Calculated properties

- ZrZn₂Ge (space group I4/mmm, No. 139): DFT (LDA) theoretical band gap 0.00 eV
- Mg₃Zn₂O₅ (space group R3̄m, No. 166): PBEsol+D3(BJ) theoretical band gap 2.88 eV